monoclinic HfO2 (P21/c), Ba on Hf's site next to Si on Hf's site, charge -2, atom: Ba with 9 O at 2.38 to 3.36 Å, part of the defect; r2SCAN; Bader charge of Ba (ground state): 1.57 e